First-principles data

AgAl3Ni2 (space group Cmmm) by r²SCAN -> density 6.452 g/cm3, mean nearest-neighbor separation 2.496 angstrom, unit-cell parameter a 4.233 angstrom, b-axis length 12.60 angstrom, c lattice constant 2.956 angstrom, average distance from the Ag site to its 14 nearest neighbors 2.777 angstrom
Mo3S4Se2 (space group Cm) by r2SCAN+rVV10 -> density 5.416 g/cm3, mean nearest-neighbor separation 2.389 angstrom, unit-cell parameter a 13.92 angstrom, b-axis length 3.222 angstrom, c lattice constant 8.568 angstrom, angle β between the conventional lattice vectors a and c 113.7 degrees
CsCl-type AlIr, +2.25% biaxial strain in the (110) plane by r²SCAN -> density 13.22 g/cm3, mean nearest-neighbor separation 2.582 angstrom, minimum distance from Al to its nearest neighbors 2.582 angstrom, largest Al–ligand distance in the first coordination shell 2.650 angstrom, strain component in the direction normal to (110) -1.750 %; vs experimental value: unstrained AlIr (Pm-3m): density = 13.709 g/cm³ (X-ray)
ordered Ta0.25Nb0.75As0.25Sb0.75 (space group Pmm2) by r²SCAN -> density 9.173 g/cm3, mean nearest-neighbor separation 2.737 angstrom, unit-cell parameter a 3.628 angstrom, b-axis length 3.658 angstrom, c lattice constant 12.28 angstrom, average distance from the Sb site to its 6 nearest neighbors 2.786 angstrom
AgCu3 (space group Pmmm) by r²SCAN -> density 9.532 g/cm3, mean nearest-neighbor separation 2.539 angstrom, unit-cell parameter a 2.710 angstrom, b-axis length 3.494 angstrom, c lattice constant 5.493 angstrom, average distance from the Ag site to its 12 nearest neighbors 2.694 angstrom
AsIn6P3Sb2 (space group P3m1) by r²SCAN -> density 5.206 g/cm3, mean nearest-neighbor separation 2.619 angstrom, unit-cell parameter a 4.351 angstrom, c lattice constant 21.41 angstrom, average distance from the In site to its 4 nearest neighbors 2.671 angstrom
MgSiO3 (space group P21/m) by HSE06+D3 -> density 2.969 g/cm3, mean nearest-neighbor separation 1.688 angstrom, unit-cell parameter a 5.367 angstrom, b-axis length 2.858 angstrom, c lattice constant 7.370 angstrom, angle β between the conventional lattice vectors a and c 96.57 degrees; vs experimental value: MgSiO3 (phase not stated): density = 3.192 g/cm³ (298 K, monoclinic crystals)
C6Co3LuSc2 (space group C2) by r²SCAN -> density 6.628 g/cm3, mean nearest-neighbor separation 1.781 angstrom, unit-cell parameter a 7.984 angstrom, b-axis length 5.837 angstrom, c lattice constant 5.531 angstrom, angle β between the conventional lattice vectors a and c 93.09 degrees
BRu6Ti2 (space group Fm-3m) by r²SCAN -> density 9.811 g/cm3, mean nearest-neighbor separation 2.219 angstrom, unit-cell parameter a 7.844 angstrom, average distance from the Ti site to its 12 nearest neighbors 2.775 angstrom
Hf2N4NbZr (space group Pmmm) by r²SCAN -> density 10.83 g/cm3, mean nearest-neighbor separation 2.243 angstrom, unit-cell parameter a 3.186 angstrom, b-axis length 4.508 angstrom, c lattice constant 6.374 angstrom, average distance from the Nb site to its 6 nearest neighbors 2.254 angstrom
F4LaLu3Se4 (space group Imm2) by HSE06 -> density 6.496 g/cm3, mean nearest-neighbor separation 2.457 angstrom, unit-cell parameter a 5.603 angstrom, b-axis length 8.218 angstrom, c lattice constant 11.72 angstrom, mean Lu–neighbor distance (3 nearest neighbors) 2.276 angstrom
KYS2 (space group R3m) by r²SCAN -> density 3.055 g/cm3, mean nearest-neighbor separation 2.867 angstrom, unit-cell parameter a 4.018 angstrom, c lattice constant 22.41 angstrom, average distance from the S site to its 3 nearest neighbors 2.764 angstrom
MoO8SiY2 (space group I-4) by HSE06 -> density 5.147 g/cm3, mean nearest-neighbor separation 1.812 angstrom, unit-cell parameter a 5.022 angstrom, c lattice constant 11.00 angstrom, average distance from the Si site to its 4 nearest neighbors 1.660 angstrom
AgIr2Sc3 (space group P-3m1) by PBEsol -> density 10.15 g/cm3, mean nearest-neighbor separation 2.791 angstrom, unit-cell parameter a 4.580 angstrom, c lattice constant 5.648 angstrom, mean Ir–neighbor distance (8 nearest neighbors) 2.804 angstrom, mean Ag–neighbor distance (8 nearest neighbors) 2.828 angstrom
RuTa3 (space group Cmcm) by r²SCAN -> density 15.99 g/cm3, mean nearest-neighbor separation 2.774 angstrom, unit-cell parameter a 6.482 angstrom, b-axis length 9.065 angstrom, c lattice constant 4.551 angstrom, average distance from the Ta site to its 14 nearest neighbors 2.975 angstrom
W2SeS2Te (space group P1) by r2SCAN+D3(BJ) -> density 8.575 g/cm3, mean nearest-neighbor separation 2.475 angstrom, unit-cell parameter a 6.563 angstrom, b-axis length 6.566 angstrom, c lattice constant 6.893 angstrom, mean S–neighbor distance (3 nearest neighbors) 2.413 angstrom